Calculated properties

crystal, symmetry, functional, bulk modulus [GPa]
tetragonal TcCoGa, #107, DFT (r2SCAN), 222
Cd4TeS3, R3m, DFT (r2SCAN), 53
orthorhombic ZnGaAlO4, #74, DFT (r2SCAN), 204
orthorhombic YMg3Ga2, #71, DFT (r2SCAN), 54
rhombohedral GaNbF6, #148, DFT (r2SCAN), 9
orthorhombic V3SiC, #63, DFT (r2SCAN), 230
brannerite-type CdV2O6, #12, DFT (r2SCAN), 84
hexagonal Zr5GaSn3, #193, DFT (r2SCAN), 115
tetragonal Ni4Cu3Si, #139, DFT (r2SCAN), 204
ZnSc2Se4 spinel, -, DFT (r2SCAN), 69
orthorhombic CaLa2Bi2, #62, DFT (r2SCAN), 42
orthorhombic Rh2Si, #62, DFT (r2SCAN), 242